DFT results

RhNiCuZn (110) (space group F-43m), 10.2 Å film; r2SCAN+rVV10 (remark: doubtful: the cells may be in different spin or electronic states, so their differences needn't come from the stated change); surface energy: 2.20 J/m²
Ti<sub>3</sub>Zr<sub>2</sub>C<sub>2</sub>N<sub>3</sub> (100) (space group C2/m), 13.5 Å film; vdW-DF-cx (remark: doubtful: it includes the strain energy of another functional's geometry); surface energy: 4.08 J/m²
MgScNi (110) (space group P4/mmm), 9.0 Å film; PET-OMat-S (machine-learned potential); surface energy: 1.06 J/m²
CaPt6B2 (space group P6/mmm), (10-11) surface, 14.4 Å film; PET-OMat-S (machine-learned potential); surface energy: 1.47 J/m²
Sc3Rh2Al (space group P4/mmm), (101) surface, 12.3 Å film; HISS+SOC (remark: doubtful: it includes the strain energy of another functional's geometry); surface energy: 2.00 J/m²
Pt5Al (space group P-62m), (10-10) surface, 4.1 Å film; WC (remark: doubtful: it includes the strain energy of another functional's geometry); surface energy: 2.48 J/m²
Ti6AuAs2 (space group P-62m), (10-10) surface, 6.1 Å film; HSE06 hybrid DFT (remark: doubtful: it includes the strain energy of another functional's geometry); surface energy: 2.10 J/m²
TiCrIrZn (110) (space group F-43m), 10.7 Å film; MACE-MPA-0 (machine-learned potential); surface energy: 1.90 J/m²
Pt<sub>8</sub>Sn (001) (space group I4/mmm), 4.0 Å film; r2SCAN+SOC (remark: doubtful: it includes the strain energy of another functional's geometry); surface energy: 1.80 J/m²
full-Heusler HfNi2Sn (space group Fm-3m), (110) surface, 6.6 Å film; r2SCAN meta-GGA; surface energy: 1.63 J/m²
CaCoSb<sub>2</sub> (101) (space group P4/nmm), 7.8 Å film; HSE06 hybrid DFT (remark: doubtful: it includes the strain energy of another functional's geometry); surface energy: 0.42 J/m²
In2GeSTe2 (space group P3m1), (11-20) surface, 6.2 Å film; r2SCAN meta-GGA; surface energy: 0.19 J/m²